Calculated properties

crystal; symmetry; system; theory; remark; result
4H-carborundum; P6_3mc; defect pair of a substitutional boron impurity at the carbon site and fluorine at an interstitial site, most favourable atomic arrangement for each defect charge; DD-r2SCAN; not checked against measurements; "transition level above valence band (+1/0) 0.74 eV; pressure coefficient of the transition level's height above the valence band (+1/0) 5 meV/GPa; pressure coefficient of the transition level's depth below the conduction band (+1/0) -2 meV/GPa"
2H-molybdenum(IV) sulfide; -; substitutional aluminum impurity at the molybdenum site; HSE06; "a lower state may be missing; not checked against measurements"; "transition level above valence band (-1/-2) 0.89 eV; transition level below conduction band (-1/-2) 0.56 eV"
α-quartz SiO2; P3221; Nb on Si's site, in its lowest form at each charge; r2SCAN; not checked against measurements; "transition level above valence band (0/-1) 5.90 eV; pressure coefficient of the transition level's height above the valence band (0/-1) 28 meV/GPa; pressure coefficient of the transition level's depth below the conduction band (0/-1) 65 meV/GPa"
O_i in a-In-Ga-O (In:Ga = 1:2); -; where at net charge 0 the defect is a peroxide dumbbell, its two O ends bound to Ga at 1.90/2.05 Å and 1.97/2.01 Å respectively; r2SCAN; "a learned potential made the glass; not checked against measurements, and a related check on crystals missed; one site in one model; includes a lasting rearrangement of the glass"; transition level above valence band (0/-2) 0.86 eV
(N_S–V_S) pair, both in one S plane, in free-standing trigonal-prismatic (2H) monolayer WS2; -; -; r2SCAN+rVV10+SOC; such values missed their lab check; "transition level above valence band (+1/0) -0.32 eV; transition level below conduction band (+1/0) 2.03 eV; transition level relative to the vacuum level (+1/0) -6.04 eV; transition level above valence band (0/-1) 0.59 eV; transition level below conduction band (0/-1) 1.12 eV; transition level relative to the vacuum level (0/-1) -5.13 eV"
HfO2 (hafnium dioxide); Pca2_1; defect pair of a substitutional aluminum impurity at the hafnium site and a substitutional nitrogen impurity at the oxygen site, most favourable atomic arrangement for each defect charge; HSE06; not checked against measurements; "transition level above valence band (+3/+1) 2.04 eV; pressure coefficient of the transition level's height above the valence band (+3/+1) -4 meV/GPa; pressure coefficient of the transition level's depth below the conduction band (+3/+1) 13 meV/GPa"
Hf atom adsorbed on the surface of a freestanding 1T-SnS2 monolayer; -; -; rev-vdW-DF2; such values missed their lab check; "transition level above valence band (-1/-2) 1.92 eV; transition level below conduction band (-1/-2) -0.44 eV; transition level relative to the vacuum level (-1/-2) -5.02 eV"
AlN (aluminium nitride); -; defect pair of a substitutional germanium impurity at the aluminum site and a substitutional oxygen impurity at the nitrogen site, most favourable atomic arrangement for each defect charge; r2SCAN; "the pair may not be bound; its two charges lie on unlike sites or axes; not checked against measurements"; "transition level above valence band (+2/0) 2.47 eV; pressure coefficient of the transition level's height above the valence band (+2/0) 14 meV/GPa; pressure coefficient of the transition level's depth below the conduction band (+2/0) 28 meV/GPa"
interstitial Al atom in a-SiOₓ (x = 1.75); -; averaged over cells with only the lowest-energy site of each counted; r2SCAN; "not checked against measurements; the glass is a bond-switching model"; "transition level above valence band (+3/+1) 0.19 eV; transition level above valence band (+1/0) 2.89 eV"
V substituting for Se in a free-standing 2H-WSe2 monolayer; -; -; r2SCAN+rVV10+SOC; such values missed their lab check; "transition level above valence band (+1/0) -0.10 eV; transition level below conduction band (+1/0) 1.51 eV; transition level relative to the vacuum level (+1/0) -5.19 eV; transition level above valence band (0/-1) 1.25 eV; transition level below conduction band (0/-1) 0.17 eV; transition level relative to the vacuum level (0/-1) -3.84 eV"
α-Si3N4; P31c; interstitial Ag; G₀W₀@r2SCAN + r2SCAN relaxation energies; "a lower state may be missing; less sure for a partly filled d or f shell; a charge may not be stable; the host's gap may be too narrow; not converged with the cell's size; not checked against measurements"; "transition level above valence band (+1/0) 5.21 eV; transition level above valence band (0/-1) 5.26 eV"
magnesium aluminum oxide spinel; Fd-3m; substitutional copper impurity at the aluminum site; r2SCAN with HSE06 band edges; "less sure for a partly filled d or f shell; the carriers may be the host's own; a charge may not be stable; the host's gap may be too narrow; this method missed its lab check"; "transition level above valence band (+2/+1) 0.49 eV; transition level below conduction band (+2/+1) 6.69 eV"